First-principles data

Formula; Symmetry; Functional; Result; observed
trigonal Cs₃Bi₂Br₉; P-3m1; r2SCAN shifted to the HSE06 gap + SOC; "refractive index for 589 nm light polarised normal to the c axis 2.37; refractive index along the c axis at 589 nm 2.38"; -
monoclinic KSH; P2₁/m; r²SCAN; "shear elastic modulus 7.5 GPa; modulus of elasticity 19.4 GPa; Poisson's ratio ν 0.30; calculated density 1.73 g/cm³; modulus of hydrostatic compression 15.7 GPa; A_U 2.8"; KSH (B22, R-3m): density 1.71 g/cm³
tetragonal Ca₂TiPt₄Ga₃; P-4m2; r²SCAN; "d ln μ/d ln V of the magnetic moment μ 1.57; modulus of hydrostatic compression 120 GPa"; -
MgAgSb; Pnma; r²SCAN; "average partial charge on magnesium by Bader partitioning 1.59 e; average partial charge on silver by Bader partitioning -0.34 e; average partial charge on antimony by Bader partitioning -1.25 e"; -
zinc-blende GaBi; F-43m; r2SCAN+rVV10; DOS-weighted average of E − E_F over occupied Bi 6p states -2.98 eV; -
monoclinic LiCdCoF₆; C2/c; r2SCAN+U; "average Bader volume per Li atom 2.8 Å³; average Bader volume per Cd atom 14.3 Å³; average Bader volume per Co atom 7.1 Å³; average Bader volume per F atom 13.8 Å³"; -
orthorhombic GeV₂O₄F₂; Pnma; r2SCAN+U; "number of 2p electrons per oxygen atom in filled states 5.0; normalized first moment of the occupied O 2p projected density of states about the VBM -4.28 eV; number of 2p electrons per fluorine atom in filled states 5.6; normalized first moment of the occupied F 2p projected density of states about the VBM -5.53 eV"; -
Ta3Rh4In; Pmma; r²SCAN; calculated VBM–CBM gap 0.00 eV; -
monoclinic Na₂SrOsO₆; P2₁/c; r²SCAN; E_form -1.77 eV per atom; -
cubic RbTl₄F₁₂; Im-3m; r²SCAN; E_form -2.10 eV per atom; -
orthorhombic Y₃NbN₄; Cmmm; r²SCAN; "CIELAB lightness L* 52; a* value 24; yellowness (b*) 3; C*_ab 24"; -
ScTiP; P4/nmm; r²SCAN; density of states at the Fermi level 0.65 per eV per atom; -